## BaRh2Sn2 (I4/mmm)
r2SCAN meta-GGA results
ωp: 3.5 eV
vF,rms: 0.59 ×10⁶ m/s
electron–phonon coupling-weighted log-average phonon energy ħω_log: 9.3 meV
ħω̄_2: 12 meV
Eliashberg function moment 2∫ω α²F(ω) dω: 37 meV²
phonon energy at which the cumulative electron-phonon coupling λ(ω) reaches half its total: 8.4 meV

## Heusler Ni2TaAl
r2SCAN meta-GGA results
TCR at 300 K: 0.34 % per K
resistivity ρ at T = 77 K: 13 μΩ cm
300 K resistivity of a 8 nm line along the most conductive of the three axes: 73 μΩ cm
current-weighted average electron MFP ⟨ℓ⟩ at 300 K: 2.2 nm
Drude relaxation time at 300 K: 4.4 fs
electronic thermal conductivity LσT at 300 K (Wiedemann–Franz): 12 W m⁻¹ K⁻¹